First-principles data

* CrYBr6 [C2]: r2SCAN+U+rVV10 mean Bader charge on yttrium atoms 2.08 e, mean Bader charge on chromium atoms 1.49 e, mean Bader charge on bromine atoms -0.60 e
* C11H15N5O6 [P2_1]: r2SCAN+rVV10 energy above the convex hull 288 meV per atom, E_coh 4.66 eV/atom, mass density 1.64 g/cm^3
* PtI2Cl2 [Cmmm]: r2SCAN+rVV10 electron density-of-states effective mass 1.1 mₑ, effective conduction band density of states (300 K) 2.9e+19 cm⁻³, spacing of the two lowest CBs 0.54 eV, effective hole mass 1.5 mₑ, valence-band density-of-states effective mass 1.8 mₑ, effective DOS N_v (T = 300 K) 6.1e+19 cm⁻³
* Rh2NiGa [P4/mmm]: r²SCAN volume 13 Å³/atom
* ZrRh6Zn5 [Cmmm]: r²SCAN density of states at the Fermi energy 0.36 per eV per atom
* PdBa3As2 [Pnma]: HSE calculated energy band gap 0.8 eV
* Co2TiHf2Si3 [Cmcm]: r²SCAN magnetic moment 0.0 Bohr magnetons per atom
* CeNa2CsI6 [R3]: r2SCAN+U ΔE_f -1.6 eV/atom